DFT results

Formula	System	Theory	Mean bond length from Zn to the ligand's sulfuryl O [Å]	Average zinc–water bond length [Å]	Number of H-bonds donated by the solute to the outer waters	Count of accepted hydrogen bonds from outer-sphere water
[Zn(HSO₄)(H₂O)₅]+ (solvent: water)	octahedral, singlet, ligand bound by 1 sulfuryl O, protonated at sulfuryl O; ligand, in any protonation state: sulfate	B3LYP-D4/C-PCM with 12 explicit outer waters	2.204	2.122	9	5